First-principles data

1. pyrite-type GeN₂ (Pa3̄, no. 205), ε_biax = +0.5% in the (001) plane: r²SCAN-L energy relative to the unstrained cell 0.478 meV/atom, mean in-plane stress, positive in tension 2.714 GPa
2. Ga₂Al₂N₃P (Cmm2, no. 35), ε_biax = +1.5% in the (001) plane: MS0 energy relative to the unstrained cell 4.465 meV/atom, mean in-plane stress, positive in tension 3.741 GPa
3. Ba₂LaTaO₆ (R3̄, no. 148), ε_biax = +1.2% in the (101̄0) plane: MACE-MPA-0 (machine-learned potential) energy relative to the unstrained cell 1.402 meV/atom, mean in-plane stress, positive in tension 1.823 GPa
4. La₄N₂S₃ (C2/c, no. 15), +3% [010] uniaxial strain, lateral dimensions fixed: PET-MAD-S 1.6 (machine-learned potential) energy relative to the unstrained cell 8.160 meV/atom, uniaxial stress, positive in tension 3.487 GPa